At the HSE06 ΔSCF on r2SCAN geometries level, an In atom (with a share of the trapped electrons; neighbours O at 2.16, 2.34 and 2.46 Å; nearest metal Zn at 2.99 Å; 2.49 Å from the defect) at interstitial H (charge -1; as a hydroxyl; nearest metals Ga at 2.4 Å, In at 2.5 Å, In at 2.6 Å, In at 2.8 Å and Ga at 3.0 Å) in amorphous InGaZnO4 with a low mass density of 4.75 g cm⁻³ (remark: not checked against measurements; a learned potential made the glass; it may ionize in a larger cell; metals trap two of the electrons, and in HSE06 such forms are almost never as stable as charge +1; without the cell's charged background, about 0.2 eV higher per unit of positive charge) shows an In 3d core-level binding energy shift relative to the In average in the defect-free film of -1.12 eV.